[LDA] ordered GaP0.25As0.5Sb0.25 (Pmm2, orthorhombic) (remark: doubtful: it includes the strain energy of another functional's geometry): formation energy from the elements = -0.26 eV per atom
[rev-vdW-DF2] ordered MoTe1.75S0.25 (Cm, monoclinic), +1.5% biaxial strain in the (001) plane: calculated minimum direct band gap = 0.800 eV
[PBE] CoNi2Al2 (Imm2, orthorhombic): formation energy from the elements = -0.24 eV per atom
[PBE] ordered Ga0.2Al0.8P0.2As0.8 (R3m, rhombohedral), -2% biaxial strain in the (0001) plane: lattice parameter a = 3.941 Å, c-axis length = 49.72 Å, ρ_calc = 3.786 g/cm^3, nearest-neighbor distance averaged over all atoms = 2.425 Å, shortest As–X distance (X in the first shell) = 2.437 Å, longest center-to-vertex distance in the As coordination polyhedron = 2.476 Å
[PBE] La2ScLuO6 (Pm, monoclinic), -1% uniaxial strain along [001]: lattice parameter a = 6.182 Å, unit-cell edge length b = 3.882 Å, c-axis length = 6.153 Å, ρ_calc = 6.704 g/cm^3, nearest-neighbor distance averaged over all atoms = 2.192 Å, shortest Sc–X distance (X in the first shell) = 2.004 Å
[r²SCAN+rVV10] WZrSSe3 (P3m1, trigonal) (remark: doubtful): DOS near EF (about ±0.2 eV) = 0.143 states/eV per atom
[r2SCAN] Mn6FeCu (Pm-3, cubic) (remark: doubtful): DOS near EF (about ±0.2 eV) = 1.176 states/eV per atom, isotropic shear modulus μ (Hill approximation) = 104.3 GPa, polycrystalline Young's modulus (Hill) = 279.6 GPa, elastic constant C11 = 512.0 GPa, elastic constant C12 = 181.6 GPa, elastic constant C44 = 76.00 GPa
[PBEsol+D3(BJ)] ordered Mg0.5Zn2.5Sb2 (P-42m, tetragonal) (remark: doubtful): DOS near EF (about ±0.2 eV) = 0.219 states/eV per atom